DFT results

Q: What does r2SCAN give for HoZnAsO in No. 129?
A: The effective hole mass parallel to the ab plane is 0.28 m₀ and the effective mass of holes in the c direction is 1.8 m₀.

Q: What does r2SCAN give for ordered Mg0.25Zn0.75O in No. 8?
A: The m_h* along b is 1.4 m₀, the hole effective mass at 4° from the c axis is 2.0 m₀ and the hole mass 4° off the bc-plane normal is 4.6 m₀.

Q: What does r2SCAN give for Ba2Cu2Cm2Ti2O11 in No. 123?
A: The effective hole mass parallel to the ab plane is 2.0 m₀.

Task: estimate the r2SCAN+rVV10 result for Th(SO4)2·9H2O in No. 11.
Answer: m_h* along b 14 m₀, m* of holes at 11° from the a-axis 24 m₀ and hole effective mass at 11° from the c* axis 30 m₀

Q: What does r2SCAN+rVV10 give for C6H6S6 in P21/c?
A: The m* of holes at 2° from the a-axis is 3.6 m₀, the m_h* along b is 3.7 m₀ and the hole effective mass at 2° from the c* axis is 29 m₀.

Task: estimate the r2SCAN result for K2CeUN4 in P2/m.
Answer: m* of holes at 14° from the a-axis 0.63 m₀, m_h* along b 3.3 m₀ and hole effective mass at 14° from the c* axis 6.0 m₀

Task: estimate the r2SCAN result for KBa3IrO6 in No. 167.
Answer: effective hole mass parallel to the ab plane 14 m₀ and effective mass of holes in the c direction 16 m₀

Task: estimate the r2SCAN+rVV10 result for La2NI2F in No. 72.
Answer: effective mass of holes in the c direction 1.0 m₀, m_h* along b 1.6 m₀ and hole effective mass along [100] 3.2 m₀

Task: estimate the r2SCAN+rVV10 result for TlHgSbS3 in P21/m.
Answer: hole effective mass along a direction 15° from [101] 0.48 m₀, m_h* along b 0.62 m₀ and hole mass 23° off the bc-plane normal 1.3 m₀

Task: estimate the r2SCAN+rVV10 result for AsClF2 in Ama2.
Answer: m_h* along b 1.8 m₀ and effective mass of holes in the c direction 3.0 m₀

Task: estimate the r2SCAN+rVV10 result for C16H13Br2ClN2O3 in No. 4.
Answer: hole effective mass along a direction 11° from [101] 1.9 m₀, m_h* along b 7.9 m₀ and hole effective mass along a direction 8° from [10−1] 16 m₀

Task: estimate the r2SCAN+rVV10 result for C10H10N4O2 in No. 2.
Answer: hole effective mass along a direction 10° from [1−1−1] 5.7 m₀ and hole effective mass along a direction 19° from [111] 9.8 m₀

Q: What does r2SCAN give for CsRhS2 in No. 166?
A: The effective hole mass parallel to the ab plane is 0.98 m₀ and the effective mass of holes in the c direction is 2.5 m₀.

Task: estimate the r2SCAN+rVV10 result for TlOH in No. 4.
Answer: m_h* along b 0.41 m₀, m* of holes at 5° from the a-axis 0.65 m₀ and hole effective mass at 5° from the c* axis 0.77 m₀

Q: What does r2SCAN+U give for Li4MnGeO6 in No. 5?
A: The hole effective mass along a direction 6° from [101] is 2.0 m₀, the m_h* along b is 4.0 m₀ and the hole effective mass along a direction 7° from [10−1] is 11 m₀.

Task: estimate the r2SCAN result for TlYCu2F8 in No. 97.
Answer: effective hole mass parallel to the ab plane 8.7 m₀ and effective mass of holes in the c direction 14 m₀

Q: What does r2SCAN give for BaCe2ZnS5 in I4/mcm?
A: The effective hole mass parallel to the ab plane is 20 m₀.

Q: What does r2SCAN+rVV10 give for Na2PbPuTe4 in No. 10?
A: The effective mass of holes in the c direction is 0.36 m₀, the m_h* along b is 0.81 m₀ and the effective mass of holes normal to the (100) plane is 1.3 m₀.

Task: estimate the r2SCAN result for MgSnP14 in No. 62.
Answer: m_h* along b 0.72 m₀, effective mass of holes in the c direction 1.8 m₀ and hole effective mass along [100] 4.0 m₀

Q: What does r2SCAN give for YBi15Ti12O48 in No. 1?
A: The hole effective mass at 7° from the b axis is 1.9 m₀ and the m* of holes at 7° from the a-axis is 5.2 m₀.

Task: estimate the r2SCAN+rVV10 result for C10H8O8Zn in C2/c.
Answer: m_h* along b 0.93 m₀, effective mass of holes in the c direction 3.8 m₀ and effective mass of holes normal to the (100) plane 14 m₀

Q: What does r2SCAN+rVV10 give for Ce4MnBr5 in No. 12?
A: The m_h* along b is 2.7 m₀ and the hole effective mass at 4° from the c axis is 23 m₀.

Q: What does r2SCAN+rVV10 give for Na3BaAs2 in No. 71?
A: The hole effective mass along [100] is 0.38 m₀, the m_h* along b is 2.0 m₀ and the effective mass of holes in the c direction is 2.2 m₀.

Task: estimate the r2SCAN+rVV10 result for C13H10N2O in P21.
Answer: hole mass 2° off the bc-plane normal 2.1 m₀, m_h* along b 3.2 m₀ and hole effective mass at 2° from the c axis 26 m₀

Q: What does r2SCAN give for SrBeF4 in P21/c?
A: The m* of holes at 10° from the a-axis is 4.5 m₀ and the hole effective mass at 10° from the c* axis is 19 m₀.

Q: What does r2SCAN+rVV10 give for BiPdCl6 in C2/m?
A: The hole effective mass at 12° from the c* axis is 0.60 m₀ and the m_h* along b is 0.84 m₀.

Task: estimate the r2SCAN+rVV10 result for Nb3SI3Br3Cl in No. 156.
Answer: effective hole mass parallel to the ab plane 5.8 m₀ and effective mass of holes in the c direction 10 m₀

Q: What does r2SCAN+rVV10 give for Sm2SeCl4 in No. 15?
A: The effective mass of holes in the c direction is 0.78 m₀, the m_h* along b is 11 m₀ and the effective mass of holes normal to the (100) plane is 22 m₀.

Q: What does r2SCAN+rVV10 give for C14H11NO2S in P-1?
A: The m* of holes at 23° from the a-axis is 2.4 m₀, the hole effective mass along a direction 18° from [1−10] is 23 m₀ and the hole effective mass at 4° from the c* axis is 31 m₀.

Task: estimate the r2SCAN+rVV10 result for C26H34Br4Ru2 in No. 2.
Answer: hole effective mass at 6° from the b axis 8.1 m₀ and hole mass 12° off the bc-plane normal 18 m₀

Task: estimate the r2SCAN+U result for CoFe3(PO4)4 in No. 6.
Answer: effective mass of holes in the c direction 3.9 m₀ and m_h* along b 5.3 m₀

Q: What does r2SCAN+U give for Ra3Ta2VO9 in No. 164?
A: The effective hole mass parallel to the ab plane is 2.1 m₀ and the effective mass of holes in the c direction is 44 m₀.